Calculations on the gas-phase reaction Sn(NH2)(NMe2)3 → Sn(NH2)(NMe2)2 + NMe2 with a collision-limit estimate on ωB97M(2)//PBE0-D3(BJ) (remark: not checked against measurements) yield a log10 of the upper limit to the high-pressure-limit rate constant (s⁻¹) at 200 °C of -7.0, a log10 of the upper limit to the high-pressure-limit rate constant (s⁻¹) at 300 °C of -2.3 and a log10 of the upper limit to the high-pressure-limit rate constant (s⁻¹) at 400 °C of 1.1.
With a collision-limit estimate on r2SCAN-D4//PBE0-D3(BJ), we obtain for the gas-phase reaction GeH3(OiPr) → GeH3 + OiPr (remark: not checked against measurements) a log10 of the upper limit to the high-pressure-limit rate constant (s⁻¹) at 200 °C of -19.2, a log10 of the upper limit to the high-pressure-limit rate constant (s⁻¹) at 300 °C of -12.7 and a log10 of the upper limit to the high-pressure-limit rate constant (s⁻¹) at 400 °C of -8.1.
Calculations on the gas-phase reaction Ti(NMe2)3(OEt) → Ti(NMe2)3 + OEt with a collision-limit estimate on CCSD(T)//PBE0-D3(BJ) (remark: not checked against measurements) yield a log10 of the upper limit to the high-pressure-limit rate constant (s⁻¹) at 200 °C of -31.2, a log10 of the upper limit to the high-pressure-limit rate constant (s⁻¹) at 300 °C of -22.3 and a log10 of the upper limit to the high-pressure-limit rate constant (s⁻¹) at 400 °C of -16.0.
With a collision-limit estimate on r2SCAN-D4//PBE0-D3(BJ), we obtain for the gas-phase reaction Mo(iPrCp)2H2 → Mo(iPrCp)H2 + iPrCp (remark: not checked against measurements; a ground state's spin is unsure) a log10 of the upper limit to the high-pressure-limit rate constant (s⁻¹) at 200 °C of -27.5, a log10 of the upper limit to the high-pressure-limit rate constant (s⁻¹) at 300 °C of -18.5 and a log10 of the upper limit to the high-pressure-limit rate constant (s⁻¹) at 400 °C of -12.2.
With a collision-limit estimate on ωB97M(2)//PBE0-D3(BJ), we obtain for the gas-phase reaction Bi(CF3)Cl2 → BiCl2 + CF3 (remark: not checked against measurements) a log10 of the upper limit to the high-pressure-limit rate constant (s⁻¹) at 200 °C of -1.8, a log10 of the upper limit to the high-pressure-limit rate constant (s⁻¹) at 300 °C of 1.8 and a log10 of the upper limit to the high-pressure-limit rate constant (s⁻¹) at 400 °C of 4.3.
With a collision-limit estimate on ωB97M-V//PBE0-D3(BJ), we obtain for the gas-phase reaction Mg(OAc)2 → Mg(OAc) + OAc (remark: not checked against measurements) a log10 of the upper limit to the high-pressure-limit rate constant (s⁻¹) at 200 °C of -40.3, a log10 of the upper limit to the high-pressure-limit rate constant (s⁻¹) at 300 °C of -29.6 and a log10 of the upper limit to the high-pressure-limit rate constant (s⁻¹) at 400 °C of -22.2.
With a collision-limit estimate on ωB97M(2)//PBE0-D3(BJ), we obtain for the gas-phase reaction PbEt → Pb + Et (remark: not checked against measurements; spin-orbit coupling is treated only roughly) a log10 of the upper limit to the high-pressure-limit rate constant (s⁻¹) at 200 °C of 2.0, a log10 of the upper limit to the high-pressure-limit rate constant (s⁻¹) at 300 °C of 4.4 and a log10 of the upper limit to the high-pressure-limit rate constant (s⁻¹) at 400 °C of 6.1.
With a collision-limit estimate on PBE0-D3(BJ), we obtain for the gas-phase reaction TeH(hmds) → TeH + hmds (hmds: bis(trimethylsilyl)amido) (remark: not checked against measurements; spin-orbit coupling is treated only roughly) a log10 of the upper limit to the high-pressure-limit rate constant (s⁻¹) at 200 °C of -6.0, a log10 of the upper limit to the high-pressure-limit rate constant (s⁻¹) at 300 °C of -1.7 and a log10 of the upper limit to the high-pressure-limit rate constant (s⁻¹) at 400 °C of 1.3.
With a collision-limit estimate on ωB97M-V//PBE0-D3(BJ), we obtain for the gas-phase reaction ZnCl(OtBu) → ZnCl + OtBu (remark: not checked against measurements; unsure, as CCSD(T) disagrees) a log10 of the upper limit to the high-pressure-limit rate constant (s⁻¹) at 200 °C of -20.3, a log10 of the upper limit to the high-pressure-limit rate constant (s⁻¹) at 300 °C of -13.5 and a log10 of the upper limit to the high-pressure-limit rate constant (s⁻¹) at 400 °C of -8.7.
Calculations on the gas-phase reaction SiCl3Br → SiCl2Br + Cl with a collision-limit estimate on PBE0-D3(BJ) (remark: not checked against measurements) yield a log10 of the upper limit to the high-pressure-limit rate constant (s⁻¹) at 200 °C of -30.5, a log10 of the upper limit to the high-pressure-limit rate constant (s⁻¹) at 300 °C of -22.1 and a log10 of the upper limit to the high-pressure-limit rate constant (s⁻¹) at 400 °C of -16.2.
With a collision-limit estimate on r2SCAN-D4//PBE0-D3(BJ), we obtain for the gas-phase reaction InMe2(NCO) → InMe2 + NCO (remark: not checked against measurements) a log10 of the upper limit to the high-pressure-limit rate constant (s⁻¹) at 200 °C of -24.7, a log10 of the upper limit to the high-pressure-limit rate constant (s⁻¹) at 300 °C of -17.2 and a log10 of the upper limit to the high-pressure-limit rate constant (s⁻¹) at 400 °C of -11.9.
Calculations on the gas-phase reaction RhCp(CO)(thf) → RhCp(CO) + THF (thf: tetrahydrofuran) with a collision-limit estimate on CCSD(T)//PBE0-D3(BJ) (remark: not checked against measurements; a ground state's spin is unsure) yield a log10 of the upper limit to the high-pressure-limit rate constant (s⁻¹) at 200 °C of 7.2, a log10 of the upper limit to the high-pressure-limit rate constant (s⁻¹) at 300 °C of 9.3 and a log10 of the upper limit to the high-pressure-limit rate constant (s⁻¹) at 400 °C of 10.7.